As6 B7 N1 in I-4m2 was studied in hybrid DFT (HSE06), where its mean electron effective mass equals 0.34 m_e.